DFT results

Compound  Symmetry  Case  Method  Electron affinity χ [eV]
Al1 As1 Ga2 Li2 (11-20) surface  P3m1  4.3 Å film  DFT-PBEsol  3.55
CdI2-type hafnium disulfide  -  atomically thin sheet, 3 layers  optB86b-vdW  5.38
Bi4 Sb2 Te9  -  atomically thin sheet  DFT-r2SCAN  4.24
Pb3 S1 Se1 Te1 (11-20) surface  P3m1  6.5 Å film  DFT-PBEsol  4.05